formula, symmetry, functional, result
Nb₂Sn, Fmmm, optB88-vdW, calculated E_gap 0.00 eV
GeO₂, Ima2, PBEsol, lowest zone-centre optic mode frequency (negative when imaginary) 74.65 cm^-1